First-principles data

With PBE, we obtain for the (1 0 0) surface plane of Sc3In2N5 (space group C2/m) (film thickness 9.2 Å) a work function of 5.14 eV.